Simulation summary

| Formula | Space group | Functional | Minimum optical phonon frequency ω_min at the Γ point (imaginary modes negative) [cm^-1] |
|---|---|---|---|
| Ti2MoSb | No. 123 | PBEsol | 134.0 |
| CoPt2Pd2 | No. 139 | PBEsol | 77.04 |
| BaAu4As2 | No. 12 | PBEsol | 26.80 |
| HfZrCSi | No. 123 | PBEsol | 69.02 |